Compound	System	Method	Result
atomic O on the Mo/Si-terminated tetragonal MoSi2(110) surface	most favorable site, 1.9 O atoms nm⁻²	rev-vdW-DF2	largest displacement of a host atom 0.08 Å; strain energy of the host lattice 0.12 eV
N in a subsurface interstitial site of stepped Ir(211)	least strongly bound atom of the N adlayer (9.6 nm⁻², 7 per cell), lowest-energy site at a depth of up to 2.15 Å, other adatoms remaining on the surface	rev-vdW-DF2	largest displacement of a host atom (in the cell, from all its N atoms together) 1.38 Å; strain energy of the host lattice (in the cell, from all its N atoms together) 4.29 eV